Compound; Symmetry; Functional; Remark; Result; experiment
Y2Zr2N3; C2/m; r2SCAN; -; "elongation of the Wulff shape 1.18; flatness of the Wulff polyhedron 1; Wulff area ratio A_{hkl}/A_total for the dominant form 67 %; average surface energy of the equilibrium crystal shape 1.40 J/m2; formation energy of a 5 nm nanoparticle -1.477 eV atom⁻¹; sphericity Ψ of the equilibrium particle shape 0.83"; -
I₃InNa; R3̄; r²SCAN+rVV10; -; elongation of the Wulff shape 1; -
BaBe₁₃; P3̄; r2SCAN; with most of the surface rearranged; "elongation of the Wulff shape 1; flatness of the Wulff polyhedron 2.13; Wulff area ratio A_{hkl}/A_total for the dominant form 54 %; average surface energy of the equilibrium crystal shape 1.11 J/m2; proportion of the equilibrium crystal habit covered by {100} faces 7 %"; -
ordered Cs₀.₅Rb₀.₅Ni₆In₇; P3̄m1; r²SCAN+rVV10; -; "elongation of the Wulff shape 1; flatness of the Wulff polyhedron 9.72; Wulff area ratio A_{hkl}/A_total for the dominant form 84 %; average surface energy of the equilibrium crystal shape 0.29 J/m2; sphericity Ψ of the equilibrium particle shape 0.44"; -
Sc2SbSe; Pnma; r2SCAN; -; "elongation of the Wulff shape 1.08; flatness of the Wulff polyhedron 1.03; Wulff area ratio A_{hkl}/A_total for the dominant form 30 %; average surface energy of the equilibrium crystal shape 0.84 J/m2; formation energy of a 5 nm nanoparticle -1.338 eV atom⁻¹; sphericity Ψ of the equilibrium particle shape 0.95"; -
O₁₅Sc₁₆; R3̄m; r²SCAN+rVV10; -; "elongation of the Wulff shape 1; flatness of the Wulff polyhedron 1; average surface energy of the equilibrium crystal shape 1.44 J/m2; formation energy of a 5 nm nanoparticle -2.968 eV atom⁻¹; sphericity Ψ of the equilibrium particle shape 0.95"; -
Hf₃N₄Sc; Pm3̄m; r2SCAN; -; "elongation of the Wulff shape 1; flatness of the Wulff polyhedron 1; Wulff area ratio A_{hkl}/A_total for the dominant form 100 %; average surface energy of the equilibrium crystal shape 1.62 J/m2; formation energy of a 5 nm nanoparticle -1.833 eV atom⁻¹; sphericity Ψ of the equilibrium particle shape 0.81"; -
Ge₂Pt₃; Pnma; r2SCAN; -; "elongation of the Wulff shape 1.15; flatness of the Wulff polyhedron 1.27; Wulff area ratio A_{hkl}/A_total for the dominant form 23 %; average surface energy of the equilibrium crystal shape 1.21 J/m2; formation energy of a 5 nm nanoparticle -0.283 eV atom⁻¹; sphericity Ψ of the equilibrium particle shape 0.93"; -
monoclinic STa₆; -; r2SCAN; -; "elongation of the Wulff shape 1.01; flatness of the Wulff polyhedron 1.11; Wulff area ratio A_{hkl}/A_total for the dominant form 20 %; average surface energy of the equilibrium crystal shape 2.23 J/m2; formation energy of a 5 nm nanoparticle -0.015 eV atom⁻¹; sphericity Ψ of the equilibrium particle shape 0.95"; -
Bi₂Pb₂Sr; Cmcm; r²SCAN+rVV10; -; "elongation of the Wulff shape 1.01; flatness of the Wulff polyhedron 1.24; Wulff area ratio A_{hkl}/A_total for the dominant form 26 %; average surface energy of the equilibrium crystal shape 0.50 J/m2; formation energy of a 5 nm nanoparticle -0.281 eV atom⁻¹; sphericity Ψ of the equilibrium particle shape 0.94"; -
Bi₃S₃Se; P2₁/m; r²SCAN+rVV10; -; "elongation of the Wulff shape 1.09; flatness of the Wulff polyhedron 1.97; Wulff area ratio A_{hkl}/A_total for the dominant form 41 %; average surface energy of the equilibrium crystal shape 0.20 J/m2; formation energy of a 5 nm nanoparticle -0.254 eV atom⁻¹; sphericity Ψ of the equilibrium particle shape 0.80"; -
CsCu₆O₈; Cmmm; r2SCAN; with most of the surface rearranged; "elongation of the Wulff shape 1.6; flatness of the Wulff polyhedron 2; Wulff area ratio A_{hkl}/A_total for the dominant form 52 %; average surface energy of the equilibrium crystal shape 0.40 J/m2; formation energy of a 5 nm nanoparticle -0.749 eV atom⁻¹; sphericity Ψ of the equilibrium particle shape 0.76"; -
Ca₃La₂O₁₄Sb₃; C2/m; r2SCAN; -; "elongation of the Wulff shape 1.3; flatness of the Wulff polyhedron 1.08; average surface energy of the equilibrium crystal shape 1.03 J/m2; formation energy of a 5 nm nanoparticle -2.480 eV atom⁻¹; sphericity Ψ of the equilibrium particle shape 0.89"; -
CsSr5N10; P4/nmm; r²SCAN+rVV10; -; "elongation of the Wulff shape 1; flatness of the Wulff polyhedron 7.86; Wulff area ratio A_{hkl}/A_total for the dominant form 80 %; formation energy of a 5 nm nanoparticle -0.615 eV atom⁻¹"; -
S₂₄V₁₃; P3̄1m; r2SCAN; -; "elongation of the Wulff shape 1; flatness of the Wulff polyhedron 1.73; Wulff area ratio A_{hkl}/A_total for the dominant form 50 %; average surface energy of the equilibrium crystal shape 0.31 J/m2; formation energy of a 5 nm nanoparticle -1.024 eV atom⁻¹; sphericity Ψ of the equilibrium particle shape 0.87"; -
Al₁₀B₁₂Ba₈O₄₁; P1̄; r2SCAN; -; "elongation of the Wulff shape 1.18; flatness of the Wulff polyhedron 1.47; Wulff area ratio A_{hkl}/A_total for the dominant form 34 %; average surface energy of the equilibrium crystal shape 0.83 J/m2; formation energy of a 5 nm nanoparticle -2.986 eV atom⁻¹; sphericity Ψ of the equilibrium particle shape 0.86"; -
diamond cubic Si; Fd-3m; r2SCAN; -; "elongation of the Wulff shape 1; flatness of the Wulff polyhedron 1; Wulff area ratio A_{hkl}/A_total for the dominant form 51 %; average surface energy of the equilibrium crystal shape 1.59 J/m2; formation energy of a 5 nm nanoparticle 0.247 eV atom⁻¹; sphericity Ψ of the equilibrium particle shape 0.97"; surface energy = 1.23 J/m² ({111} implied)
Ta8InTe; P4/mmm; r²SCAN+rVV10; -; "elongation of the Wulff shape 1; flatness of the Wulff polyhedron 6.45; Wulff area ratio A_{hkl}/A_total for the dominant form 78 %; average surface energy of the equilibrium crystal shape 0.69 J/m2; formation energy of a 5 nm nanoparticle 0.139 eV atom⁻¹; sphericity Ψ of the equilibrium particle shape 0.54"; -
Cd₆Ti₂V₅W₅; Amm2; r2SCAN; -; "elongation of the Wulff shape 1.01; flatness of the Wulff polyhedron 2.57; Wulff area ratio A_{hkl}/A_total for the dominant form 56 %; average surface energy of the equilibrium crystal shape 1.29 J/m2; formation energy of a 5 nm nanoparticle 0.173 eV atom⁻¹; sphericity Ψ of the equilibrium particle shape 0.78"; -
As₃O₆Sb; P4₃32; r²SCAN+rVV10; -; "elongation of the Wulff shape 1; flatness of the Wulff polyhedron 1"; -
KC3ON4H; P21/c; r2SCAN; -; "elongation of the Wulff shape 3.16; flatness of the Wulff polyhedron 2.34; Wulff area ratio A_{hkl}/A_total for the dominant form 48 %; average surface energy of the equilibrium crystal shape 0.25 J/m2; formation energy of a 5 nm nanoparticle -0.431 eV atom⁻¹"; -
EuInNa₂Sb₂; Pmc2₁; r²SCAN+rVV10; -; "elongation of the Wulff shape 1.02; flatness of the Wulff polyhedron 1.02; Wulff area ratio A_{hkl}/A_total for the dominant form 44 %; average surface energy of the equilibrium crystal shape 0.41 J/m2; formation energy of a 5 nm nanoparticle -0.565 eV atom⁻¹; sphericity Ψ of the equilibrium particle shape 0.92"; -
Al₆CdGa₃Hg₃Ir₈Pd₃; P4mm; r2SCAN; -; "elongation of the Wulff shape 1; flatness of the Wulff polyhedron 1.38; average surface energy of the equilibrium crystal shape 1.27 J/m2; formation energy of a 5 nm nanoparticle -0.514 eV atom⁻¹; sphericity Ψ of the equilibrium particle shape 0.88"; -
Ba₂CsO₁₂ReW₂; P2/c; r2SCAN; -; "elongation of the Wulff shape 1.17; flatness of the Wulff polyhedron 3.02; Wulff area ratio A_{hkl}/A_total for the dominant form 58 %; average surface energy of the equilibrium crystal shape 0.25 J/m2; formation energy of a 5 nm nanoparticle -2.544 eV atom⁻¹; sphericity Ψ of the equilibrium particle shape 0.72"; -